DFT results

1. tetragonal Co1 Ir1 Si4 (space group No. 123), Au incorporated on the Ir sublattice, 1/4 substitution: LAK (remark: doubtful: it includes the strain energy of another functional's geometry) substitution energy E_sub 2.41 eV
2. hexagonal In1 Zr5 (space group No. 189), Hf incorporated on the Zr sublattice (next to 2 In and 10 Zr), 1/30 substitution: PBEsol N(E) within ~0.4 eV of E_F 1.028 states/eV per atom
3. Ag3 Cu1, thin (0001)-oriented layer, roughly 9 angstroms thick: TM N(E) within ~0.2 eV of E_F 0.228 states/eV per atom
4. trigonal F6 Nb1 Rb2 (space group No. 164): rev-vdW-DF2 N(E) within ~0.4 eV of E_F 0.886 states/eV per atom
5. cubic Hf1 Mg1 Pd1 Pt1 (space group No. 216), (110) surface, film 4.6 angstroms in thickness: PBEsol work function φ 3.99 eV
6. orthorhombic As2 In3 Sb1 (space group No. 36), (010) surface, film 11.4 angstroms in thickness: HISS+SOC electron affinity 4.01 eV
7. diamond cubic Si (space group Fd-3m), (311) surface, 6.6 Å film, hydrogen-capped: N12 E_surf with the bulk solid and H2 molecules as reference states 0.489 J/m^2
8. orthorhombic Br5 Pb2 Rb1 (space group No. 69): r2SCAN a 11.99 angstrom, b-axis length 11.99 angstrom, c-axis lattice parameter 14.85 angstrom
9. tetragonal As2 Ba1 Ni1 Zn1 (space group No. 119), (100) surface, film 4.1 angstroms in thickness: vdW-DF3-opt1 N(E) within ~0.2 eV of E_F 0.822 states/eV per atom
10. rhombohedral C1 Si4 (space group No. 166), (11-20) surface, film 5.2 angstroms in thickness: HSE06 calculated E_gap 0.00 eV; vs experimental value: Si0.8C0.2 (alloy, amorphous): band gap = 2.0 eV (film, plasma-deposited from SiH4 and C2H4)
11. MoIr3 (space group P63/mmc): PBEsol N(E) within ~0.4 eV of E_F 0.619 states/eV per atom
12. trigonal Hf3 S3 Se7 Sn2 (space group No. 156), Sb incorporated on the S sublattice (site 2 of 3), 1/9 substitution: r2SCAN+D3(BJ)-ATM substitution energy E_sub 3.57 eV
13. hexagonal B1 Cr5 Si3 (space group No. 193), Ti incorporated on the Cr sublattice (8-fold site), 1/20 substitution: PBEsol a 6.954 angstrom, c-axis lattice parameter 4.677 angstrom, doped-site bond distance d_avg, averaged over the 8 nearest neighbours 2.461 angstrom, relative change in volume per atom 1.258 %
14. wurtzstannite copper zinc germanium sulfide, I incorporated on the S sublattice (site 1 of 3), 1/16 substitution: HSE06 (remark: doubtful: it includes the strain energy of another functional's geometry) substitution energy E_sub 1.93 eV
15. monoclinic Pb1 S1 Se1 Sn1 (space group No. 8), (010) surface, film 6.3 angstroms in thickness: PBEsol surface energy 0.47 J/m^2
16. orthorhombic Cd1 Hg2 Se6 Zn3 (space group No. 25): HSE06 calculated E_gap 1.15 eV